First-principles data

compound & system & method & remark & mean phonon-defect scattering rate (1.5 THz) [ns⁻¹] & mean phonon-defect scattering rate (2 THz) [ns⁻¹] & mean phonon-defect scattering rate (3 THz) [ns⁻¹] & mean phonon-defect scattering rate (4 THz) [ns⁻¹] & mean phonon-defect scattering rate (6 THz) [ns⁻¹] \\
\hline
β-gallium sesquioxide & point defect Cr$_{Ga}$, octahedrally coordinated Ga site, +1 charge state, spin with 2 unpaired electrons, without carrier scattering, 1e20 cm⁻³ defects & HSE06 (partly with r²SCAN force constants) + T-matrix and Boltzmann transport & the same calculation in r2SCAN missed its lab check on dopants that give free carriers; the defect's scattering is probably a little low; leaves out scattering by the defect's spin or reorientation; the change in the bonds probably reaches beyond the atoms calculated & 9.1 & 55 & 57 & 38 & 45 \\